Crystal, Symmetry, System, Method, Remark, Result
two-atom system of uncharged Ti and Te in free space, -, "state: lowest found, energy reference: free atoms", scalar-relativistic LDA, not checked against measurements, pair potential V(r) at r = 2 Å -2.750 eV; pair potential V(r) at r = 2.2 Å -4.540 eV
"Ru/Cu(2 ML)/Rh(111) (single adatom, pseudomorphic film)", -, -, RPBE, the same calculation in r2SCAN+rVV10 missed its lab check on metal adatoms; the program warned about an electronic state; the added element's arrangement is assumed, energy change on adsorbing an isolated atom on the surface (negative if bound) -2.843 eV
gaseous SiMe3(OCH2CF3), -, "name: trimethyl(2,2,2-trifluoroethoxy)silane", binary-encounter-Bethe (BEB) theory on Hartree-Fock orbitals with an ωB97M-V threshold, not checked against measurements, electron-impact TICS at 100 eV 18.5 Å²; electron-impact TICS at 200 eV 15.6 Å²; electron-impact TICS at 500 eV 9.58 Å²; electron-impact TICS at 1000 eV 5.93 Å²
InGaZnO4 quenched into the amorphous state at 3 K ps⁻¹, -, "O atom (bonded to 1 In, 1 Ga and 2 Zn; 3.15 Å from the defect) at an O vacancy holding one H (charge -1; as H on metal; the missing O was bonded to 1 In, 1 Ga and 2 Zn; nearest metals Zn at 1.6 Å, Zn at 1.9 Å, Ga at 2.2 Å, In at 2.6 Å and Ga at 3.0 Å)", HSE06 on r²SCAN geometries, "such values missed their lab check; a learned potential made the glass; metals trap two of the electrons, and in HSE06 such forms are almost never as stable as charge +1", oxygen-17 quadrupolar coupling C_Q -1.74 MHz
InGaZnO4 (R3m) containing 3.1×10²¹ cm⁻³ of Nb_Ga defects (25% of Ga sites), -, "ordered uncharged dopants of point symmetry m, crystal with separate gallium and zinc layers, r2SCAN-optimized lattice of the undoped material, spin-orbit effects ignored", r2SCAN meta-GGA, "not checked against measurements; another form is close in energy, and other methods may prefer it; dopant states pin the Fermi level, so the carrier count is an estimate", "Fermi energy referenced to the CBM (RBA, dopant-free host, same electron density) 1.785 eV; rigid-band density of states at the Fermi level of the undoped host at the same electron concentration 2.9e+21 per eV per cm³"
MgAl2O4 spinel, Fd-3m, interstitial Cl, DD-RSH-CAM, a lower state may be missing; not converged with the cell's size; the host's gap may be too wide; the guest may have taken a host atom's site; this method missed its lab check, (+/0) donor level above the valence band 4.76 eV; (+/0) donor level below the conduction band 4.47 eV; (0/−) acceptor level above the valence band 5.07 eV; (0/−) acceptor level below the conduction band 4.17 eV
the gas-phase dissociation n-C3F7OCH3 → CF3CF2CF2OCH2 + H, -, parent molecule: heptafluoropropyl methyl ether, PBE0-D3(BJ)//ωB97X-D3(BJ), not checked against measurements, bond dissociation energy at 0 K 4.13 eV
polar orthorhombic (Pca21) Hf0.5Zr0.5O2 with Y on 6.25% of the cation sites and compensating vacancies on 1.56% of the O sites, -, "clamped to the polar phase's (001) plane at +1% biaxial strain, in its own lowest orientation, one quasi-random Hf15Zr15Y2O63 cell", DFT-LDA, not checked against measurements, minimum pseudocubic lattice parameter 4.984 Å; intermediate pseudocubic lattice parameter 5.062 Å; longest cell edge in the pseudocubic setting 5.259 Å
AlN(10-10) with full NH2 coverage of the surface Al sites and full H coverage of the surface N sites (one per site), -, "reaction N-H* + N-AlMe(OiPr)* → (N)2Al(OiPr)* + CH4 (later ligand exchange; following N-H* + AlMe2(OiPr) → N-AlMe(OiPr)* + CH4; the grafted Al is bonded to one N and one NH2 of the surface), periodic surface cell, 0.93 nm²", ωB97M-V//r²SCAN+rVV10, r2SCAN+rVV10 missed its lab check on barriers; may be largely strain, forward activation energy 1.82 eV; ΔE‡_rev (adsorbed products) 1.40 eV
amorphous indium zinc oxide with an atomic In:Zn ratio of 2:1, -, "O atom (bonded to 3 In and 1 Zn; 3.28 Å from the defect) at an O vacancy (charge 0; the missing O was bonded to 3 In and 1 Zn; nearest metals In at 1.7 Å, Zn at 1.8 Å, In at 2.2 Å, In at 3.0 Å and In at 3.3 Å)", r2SCAN meta-GGA, not checked against measurements; a learned potential made the glass; it may ionize in a larger cell; with the core hole its sign may differ, "initial-state O 1s core-level shift (CLS) from the mean O binding energy in the defect-free film -0.13 eV; O 1s binding energy shift in the initial-state approximation, relative to the same atom without the defect -0.04 eV"
chlorine transfer from adsorbed SiHCl3 to the Si-terminated HfSi(210) surface (b < c < a setting) to form adsorbed SiHCl2, -, -, r²SCAN+rVV10//rev-vdW-DF2, "the same calculation in rev-vdW-DF2 missed its lab check; the barrier may be too low, as DFT didn't follow the whole path; it probably has a faster way to split", forward activation barrier from the adsorbed reactant 0.16 eV; transition-state energy referenced to the vapor-phase reactant -1.56 eV
B-Gd co-doped wurtzite AlN with 8.33% B and 8.33% Gd on the cation sites, -, "fully relaxed, single Al40B4Gd4N48 SQS", r²SCAN+rVV10, -, effective coordination of Al atoms 4.0; mean bond length around Al 1.897 Å; effective coordination of B atoms 3.4; mean bond length around B 1.597 Å; effective coordination of Gd atoms 4.0; mean bond length around Gd 2.205 Å
elementary step SiBr3CH3* + * → SiBr2CH3* + Br* on Mo3Si(110) with Si termination, -, -, harmonic transition-state theory on r²SCAN+rVV10//rev-vdW-DF2, the same calculation in rev-vdW-DF2 missed its lab check on barriers; DFT didn't follow the whole path, "common logarithm of the rate constant of the back reaction in s⁻¹ per site, at 300 °C and unit coverages -0.6; log10 of the reactive sticking coefficient at 300 °C -1.2"
reaction CH2NH2* → CHNH2* + H* on Si-terminated ZrSi2(021) (axes c < a < b), -, -, rev-vdW-DF2, -, "length of the breaking C-H bond in the transition state 1.60 Å; abs(ν_imag) at the TS, rigid slab 1129 cm^-1; net atomic Bader charges summed over the adsorbate in the transition state -1.06 e; zero-point energy correction to the forward activation energy -0.17 eV"
gas-phase dissociative electron attachment e⁻ + InMe(NMe2) → InMe + NMe2⁻, -, -, CCSD(T)//ωB97X-D3(BJ), not checked against measurements, thermochemical onset at 0 K 0.57 eV
[La(H3SiO4)(H2O)7]2+ in water, -, "square antiprismatic, singlet, ligand bound by 1 O, protonated at O ×3; ligand, in any protonation state: silicate", ωB97M-V/SMD//B3LYP-D4 with 12 explicit outer waters, -, sum of IAO charges on the outer-shell water molecules 0.47 e